| crystal | case | theory | remark | ground-state partial charge on S from Bader analysis [e] | Bader charge on S in the core-hole state, including the charge of the hole [e] | Bader electron gain ΔN of the adsorbate in response to core ionization (overestimates the transferred charge) |
|---|---|---|---|---|---|---|
| clean amorphous HfO2 | S atom (in SH; bonded to H, and to Hf of the surface; accepting an H bond from O) of reacted H2S (split into SH (on Hf) and H (on O)), θ = 0.84 nm⁻² | r2SCAN on r2SCAN+rVV10 geometries | one small patch, and a learned potential made the glass; other products may be lower | -0.51 | -0.28 | 0.30 |